Formula & Space group & System & Theory & Remark & Result \\
\hline
α-quartz SiO2 & P3221 & Mg on Si's site next to S on O's site, charge -1, spin 1/2, about C1 symmetry, nucleus: O with 2 Si at 1.61 Å, 3.04 Å from the atom with the most spin & r²SCAN on HSE06 geometries & - & nuclear quadrupole coupling constant of ¹⁷O -5.08 MHz; site spin magnetisation (Voronoi-cell integration) 0.026 electrons \\
β-gallium oxide & - & substitutional lithium on the gallium site next to substitutional tin on the gallium site, charge +1, spin 1, on the Ga site with 4 O at a mean 1.84 Å and the Ga site with 6 O at a mean 2.00 Å, about Cs symmetry, nucleus: O with 3 Ga at 1.85 to 1.96 Å, 2.51 Å from the atom with the most spin, mean of 2 alike & r²SCAN on HSE06 geometries & - & nuclear quadrupole coupling constant of ¹⁷O 3.14 MHz; site spin magnetisation (Voronoi-cell integration) 0.143 electrons \\
hafnium oxide (HfO$_{2}$) & Pca2$_{1}$ & substitutional silicon on the hafnium site next to the oxygen self-interstitial, charge +1, spin 1/2, about C1 symmetry, nucleus: O with 4 Hf at 2.10 to 2.27 Å, 3.47 Å from the atom with the most spin & r²SCAN on HSE06 geometries & the electron may be partly the host's own & nuclear quadrupole coupling constant of ¹⁷O -1.40 MHz; site spin magnetisation (Voronoi-cell integration) 0.038 electrons \\
hexagonal lanthanum oxide & P-3m1 & substitutional copper on the lanthanum site, charge +2, spin 1, about C1 symmetry, nucleus: O with 5 La at 2.67 to 2.78 Å and 2 O at 2.95 to 2.98 Å, with the most spin, mean of 2 alike & r²SCAN on HSE06 geometries & a lower, rearranged state exists & nuclear quadrupole coupling constant of ¹⁷O -14.1 MHz; site spin magnetisation (Voronoi-cell integration) 0.792 electrons \\
HfZrO4 & Pc & C on O's site next to Mg on Hf's site, polar orthorhombic phase, Hf and Zr in alternate (001) planes, charge +1, spin 1/2, on the O site with 2 Hf and 1 Zr at a mean 2.11 Å, about C1 symmetry, nucleus: O with 1 C at 1.41 Å, 2 Zr at 2.17 to 2.34 Å and 1 Mg at 2.31 Å, 1.41 Å from the atom with the most spin & r²SCAN on HSE06 geometries & this charge is never the stable one & nuclear quadrupole coupling constant of ¹⁷O -7.61 MHz; site spin magnetisation (Voronoi-cell integration) 0.079 electrons \\
monoclinic ZrO2 & P21/c & Fe on Zr's site, charge -2, spin 2, about C1 symmetry, nucleus: O with 3 Zr at 2.10 to 2.18 Å, 2.47 Å from the atom with the most spin & r²SCAN on HSE06 geometries & - & nuclear quadrupole coupling constant of ¹⁷O 1.16 MHz; site spin magnetisation (Voronoi-cell integration) 0.026 electrons \\
theta-alumina & C2/m & substitutional magnesium on the aluminum site next to substitutional silicon on the aluminum site, charge +1, spin 1/2, on the Al site with 4 O at a mean 1.77 Å and the Al site with 6 O at a mean 1.93 Å, about C1 symmetry, nucleus: O with 2 Al at 1.83 to 1.96 Å and 1 Mg at 2.12 Å, with the most spin & r²SCAN on HSE06 geometries & HSE06, which gave the structure, may spread the hole too far & nuclear quadrupole coupling constant of ¹⁷O -9.33 MHz; site spin magnetisation (Voronoi-cell integration) 0.585 electrons \\
rutile germanium dioxide & P4$_{2}$/mnm & substitutional aluminum on the germanium site next to substitutional gallium on the germanium site, charge -1, spin 1/2, about Cs symmetry, nucleus: O with 1 Ge at 1.95 Å, 1 Al at 1.98 Å and 1 Ga at 2.05 Å, with the most spin & r²SCAN on HSE06 geometries & - & nuclear quadrupole coupling constant of ¹⁷O -6.53 MHz; site spin magnetisation (Voronoi-cell integration) 0.582 electrons \\
HfSiO4 & I41/amd & Co on Hf's site, charge 0, spin 5/2, about Cs symmetry, nucleus: O with 1 Si at 1.63 Å, 1 Co at 2.08 Å and 1 Hf at 2.25 Å, 2.08 Å from the atom with the most spin, mean of 2 alike & r²SCAN on HSE06 geometries & - & nuclear quadrupole coupling constant of ¹⁷O -3.95 MHz; site spin magnetisation (Voronoi-cell integration) 0.130 electrons \\
bixbyite In2O3 & Ia-3 & Zr on In's site next to interstitial O, charge 0, spin 1/2, on the In site with 6 O at a mean 2.19 Å, about C1 symmetry, nucleus: O with 1 Zr at 2.01 Å, 1 O at 2.09 Å and 1 In at 2.10 Å, part of the defect and with the most spin & r²SCAN on HSE06 geometries & this charge is never the stable one & nuclear quadrupole coupling constant of ¹⁷O -8.72 MHz; site spin magnetisation (Voronoi-cell integration) 0.545 electrons \\
cassiterite (tin dioxide) & - & substitutional molybdenum on the tin site, charge +1, spin 1/2, about D2h symmetry, nucleus: O with 3 Sn at 2.06 to 2.07 Å, 4.97 Å from the atom with the most spin, mean of 4 alike & r²SCAN on HSE06 geometries & - & nuclear quadrupole coupling constant of ¹⁷O 6.40 MHz; site spin magnetisation (Voronoi-cell integration) 0.002 electrons \\
cubic Y2O3 & Ia-3 & Ti on Y's site, charge +2, spin 1/2, on the Y site with 6 O at a mean 2.28 Å, about C1 symmetry, nucleus: O with 4 Y at 2.21 to 2.38 Å, 2.75 Å from the atom with the most spin & PBEsol on HSE06 geometries & the sign means little, as η is near 1 & nuclear quadrupole coupling constant of ¹⁷O -2.03 MHz \\
magnesium oxide (MgO) & - & substitutional zinc on the magnesium site, charge +1, spin 1/2, about D2h symmetry, nucleus: O with 5 Mg at 2.09 to 2.11 Å and 1 Zn at 2.13 Å, 2.94 Å from the atom with the most spin, mean of 2 alike & r²SCAN on HSE06 geometries & - & nuclear quadrupole coupling constant of ¹⁷O -1.63 MHz; site spin magnetisation (Voronoi-cell integration) 0.020 electrons \\